Simulation summary

crystal  system  theory  remark  result
the gas-phase ligand exchange AlH2(C2H5) + BH3 → AlH3 + BH2CH2CH3  -  collision theory for hard spheres 5 Å across  not checked against measurements; no saddle was found, and the real rate may be far lower; the pair may be trapped as a complex  log10 of the upper-bound bimolecular rate constant in cm³/(molecule·s) at 100 °C (high-pressure limit) -9.2; log10 of the upper-bound bimolecular rate constant in cm³/(molecule·s) at 200 °C (high-pressure limit) -9.1; log10 of the upper-bound bimolecular rate constant in cm³/(molecule·s) at 300 °C (high-pressure limit) -9.1; log10 of the upper-bound bimolecular rate constant in cm³/(molecule·s) at 400 °C (high-pressure limit) -9.1
ligand-exchange pathway from TaH2Br3 + BH3 to TaH3Br2 + BH2Br in the gas phase  -  collision-limit rate theory on ωB97M-V//ωB97X-D3(BJ)  not checked against measurements; no saddle was found, and the real rate may be far lower; the pair may be trapped as a complex  log10 of the upper-bound bimolecular rate constant in cm³/(molecule·s) at 100 °C (high-pressure limit) -16.3; log10 of the upper-bound bimolecular rate constant in cm³/(molecule·s) at 200 °C (high-pressure limit) -14.4; log10 of the upper-bound bimolecular rate constant in cm³/(molecule·s) at 300 °C (high-pressure limit) -13.2; log10 of the upper-bound bimolecular rate constant in cm³/(molecule·s) at 400 °C (high-pressure limit) -12.4
ligand-exchange pathway from AlHF2 + BH3 to AlH2F + BH2F in the gas phase  -  collision-limit rate theory on PW6B95-D3(BJ)//ωB97X-D3(BJ)  not checked against measurements; no saddle was found, and the real rate may be far lower; the pair may be trapped as a complex  log10 of the upper-bound bimolecular rate constant in cm³/(molecule·s) at 100 °C (high-pressure limit) -13.1; log10 of the upper-bound bimolecular rate constant in cm³/(molecule·s) at 200 °C (high-pressure limit) -12.1; log10 of the upper-bound bimolecular rate constant in cm³/(molecule·s) at 300 °C (high-pressure limit) -11.5; log10 of the upper-bound bimolecular rate constant in cm³/(molecule·s) at 400 °C (high-pressure limit) -11.1
ligand-exchange pathway from HfHI3 + AlH3 to HfH2I2 + AlH2I in the gas phase  -  collision-limit rate theory on PBE0-D3(BJ)//ωB97X-D3(BJ)  not checked against measurements; no saddle was found, and the real rate may be far lower; the pair may be trapped as a complex  log10 of the upper-bound bimolecular rate constant in cm³/(molecule·s) at 100 °C (high-pressure limit) -14.8; log10 of the upper-bound bimolecular rate constant in cm³/(molecule·s) at 200 °C (high-pressure limit) -13.3; log10 of the upper-bound bimolecular rate constant in cm³/(molecule·s) at 300 °C (high-pressure limit) -12.3; log10 of the upper-bound bimolecular rate constant in cm³/(molecule·s) at 400 °C (high-pressure limit) -11.5
ligand-exchange pathway from Sc(C2H5)2Br + Zn(C2H5)2 to Sc(C2H5)3 + Zn(C2H5)Br in the gas phase  -  collision-limit rate theory on r2SCAN-D4//ωB97X-D3(BJ)  not checked against measurements; no saddle was found, and the real rate may be far lower  log10 of the upper-bound bimolecular rate constant in cm³/(molecule·s) at 100 °C (high-pressure limit) -19.2; log10 of the upper-bound bimolecular rate constant in cm³/(molecule·s) at 200 °C (high-pressure limit) -17.1; log10 of the upper-bound bimolecular rate constant in cm³/(molecule·s) at 300 °C (high-pressure limit) -15.6; log10 of the upper-bound bimolecular rate constant in cm³/(molecule·s) at 400 °C (high-pressure limit) -14.6
gas-phase formation of ScBrCl2 and HBr from ScBr2Cl and HCl by protonolysis  -  collision-limit rate theory on ωB97M-V//ωB97X-D3(BJ)  this method missed its lab check on rates; no saddle was found, and the real rate may be far lower  log10 of the upper-bound bimolecular rate constant in cm³/(molecule·s) at 100 °C (high-pressure limit) -9.7; log10 of the upper-bound bimolecular rate constant in cm³/(molecule·s) at 200 °C (high-pressure limit) -9.6; log10 of the upper-bound bimolecular rate constant in cm³/(molecule·s) at 300 °C (high-pressure limit) -9.6; log10 of the upper-bound bimolecular rate constant in cm³/(molecule·s) at 400 °C (high-pressure limit) -9.6
the gas-phase ligand exchange ScBr3 + Al(C2H5)3 → Sc(C2H5)Br2 + Al(C2H5)2Br  -  collision-limit rate theory on r2SCAN-D4//ωB97X-D3(BJ)  not checked against measurements; no saddle was found, and the real rate may be far lower; the pair may be trapped as a complex  log10 of the upper-bound bimolecular rate constant in cm³/(molecule·s) at 100 °C (high-pressure limit) -11.2; log10 of the upper-bound bimolecular rate constant in cm³/(molecule·s) at 200 °C (high-pressure limit) -10.7; log10 of the upper-bound bimolecular rate constant in cm³/(molecule·s) at 300 °C (high-pressure limit) -10.3; log10 of the upper-bound bimolecular rate constant in cm³/(molecule·s) at 400 °C (high-pressure limit) -10.1
VCl4 + SiCl3 → VCl3 + SiCl4 (abstraction, gas phase)  -  collision theory for hard spheres 5 Å across  not checked against measurements; no saddle was found, and the real rate may be far lower  log10 of the upper-bound bimolecular rate constant in cm³/(molecule·s) at 100 °C (high-pressure limit) -9.6; log10 of the upper-bound bimolecular rate constant in cm³/(molecule·s) at 200 °C (high-pressure limit) -9.6; log10 of the upper-bound bimolecular rate constant in cm³/(molecule·s) at 300 °C (high-pressure limit) -9.5; log10 of the upper-bound bimolecular rate constant in cm³/(molecule·s) at 400 °C (high-pressure limit) -9.5
gas-phase formation of Ti(NH2)2F2 and HF from Ti(NH2)F3 and NH3 by protonolysis  -  collision-limit rate theory on PBE0-D3(BJ)//ωB97X-D3(BJ)  the same calculation in ωB97M-V missed its lab check on rates; no saddle was found, and the real rate may be far lower  log10 of the upper-bound bimolecular rate constant in cm³/(molecule·s) at 100 °C (high-pressure limit) -23.1; log10 of the upper-bound bimolecular rate constant in cm³/(molecule·s) at 200 °C (high-pressure limit) -20.1; log10 of the upper-bound bimolecular rate constant in cm³/(molecule·s) at 300 °C (high-pressure limit) -18.2; log10 of the upper-bound bimolecular rate constant in cm³/(molecule·s) at 400 °C (high-pressure limit) -16.8
gas-phase protolysis Cu(dmap)2 + HCOOH → Cu(HCOO)(dmap) + Hdmap  Hdmap: 1-dimethylamino-2-propanol, dmap: 1-dimethylamino-2-propoxide  collision-limit rate theory on r2SCAN-D4//ωB97X-D3(BJ)  the same calculation in ωB97M-V missed its lab check on rates; no saddle was found, and the real rate may be far lower  log10 of the upper-bound bimolecular rate constant in cm³/(molecule·s) at 100 °C (high-pressure limit) -9.6; log10 of the upper-bound bimolecular rate constant in cm³/(molecule·s) at 200 °C (high-pressure limit) -9.5; log10 of the upper-bound bimolecular rate constant in cm³/(molecule·s) at 300 °C (high-pressure limit) -9.4; log10 of the upper-bound bimolecular rate constant in cm³/(molecule·s) at 400 °C (high-pressure limit) -9.4
gas-phase insertion ScCp2Cl + SiCl2 → Sc(SiCl3)Cp2  -  collision-limit rate theory on PBE0-D3(BJ)//ωB97X-D3(BJ)  the same calculation in ωB97M-V missed its lab check on rates; no saddle was found, and the real rate may be far lower; may be far slower at low pressure; the bond is only partly broken in the product  log10 of the upper-bound bimolecular rate constant in cm³/(molecule·s) at 100 °C (high-pressure limit) -9.6; log10 of the upper-bound bimolecular rate constant in cm³/(molecule·s) at 200 °C (high-pressure limit) -9.5; log10 of the upper-bound bimolecular rate constant in cm³/(molecule·s) at 300 °C (high-pressure limit) -9.5; log10 of the upper-bound bimolecular rate constant in cm³/(molecule·s) at 400 °C (high-pressure limit) -9.4
gas-phase formation of RhH2Cl and HCl from RhHCl2 and H2 by protonolysis  -  collision-limit rate theory on ωB97M-V//ωB97X-D3(BJ)  this method missed its lab check on rates; no saddle was found, and the real rate may be far lower; one step's saddle wasn't found in DFT; the pair may lose H2 instead; needs a change of spin, so may be far slower  decadic logarithm of an upper limit on the high-pressure rate constant k∞ (cm³ molecule⁻¹ s⁻¹) on the singlet potential energy surface at 100 °C -10.3; decadic logarithm of an upper limit on the high-pressure rate constant k∞ (cm³ molecule⁻¹ s⁻¹) on the singlet potential energy surface at 200 °C -9.9; decadic logarithm of an upper limit on the high-pressure rate constant k∞ (cm³ molecule⁻¹ s⁻¹) on the singlet potential energy surface at 300 °C -9.7; decadic logarithm of an upper limit on the high-pressure rate constant k∞ (cm³ molecule⁻¹ s⁻¹) on the singlet potential energy surface at 400 °C -9.5